DFT results

At the PBEsol on rescaled r2SCAN geometries level, a freestanding (110) thin film (t = 0.73 nm) of Ag [Fm-3m] (5 atomic layers, 300 K, current along [001]) (remark: not checked against measurements) shows a ballistic electrical conductance per unit transverse length of 7.54 G₀/nm, a Sharvin conductance per unit area of 0.816 ×10¹⁵ S/m², a ballistic G/A as a fraction of the bulk value of 0.937 and a σ/σ_bulk (same constant τ) of 0.791.
According to rev-vdW-DF2, 3L MoSe2 (AbA-BcB-CaC) (sites lettered from the bottom, anions in capitals, in an applied vertical field D/ε0, positive upward, atoms held fixed, steps are vacuum above minus below, without the applied field's own drop) (remark: not checked against measurements) has a potential jump in a 2 V/nm applied perpendicular field of 3296.7 mV.
According to r2SCAN+SOC + Boltzmann transport with a constant relaxation time, the Ba-Ag compound BaAg2 [P6/mmm] (r2SCAN structure) (remark: the same calculation in r2SCAN missed its lab check on Hall coefficients for a constant mean free path) has a low-field Hall coefficient R_0 for H ∥ a at T = 295 K of -4.36 ×10⁻¹⁰ m³/C, a low-field ordinary Hall coefficient R_H at 295 K for B ∥ c of -4.82 ×10⁻¹⁰ m³/C and an orientationally averaged weak-field ordinary Hall coefficient at 295 K of -4.51 ×10⁻¹⁰ m³/C.
At the LAK on r2SCAN geometries level, a Zn atom (bonded to 4 O and 1 H; to 4 O without the defect; 1.84 Å from the defect) at an O vacancy holding one H (charge +1; as H on metal; the missing O was bonded to 1 In, 1 Ga and 2 Zn; nearest metals Ga at 1.9 Å, Zn at 2.0 Å, In at 2.1 Å, Zn at 2.6 Å and Ga at 3.5 Å) in amorphous InGaZnO4 (cooled at 270 K/ps) (remark: such values missed their lab check; a learned potential made the glass) shows a C_Q (e²qQ/h) of ⁶⁷Zn of -13.7 MHz.